monoclinic Al₃BN₄ (Cm) | DFT-PBEsol | mean distance from Al to its 4 nearest neighbours: 1.870 Å | mean distance from B to its 4 nearest neighbours: 1.690 Å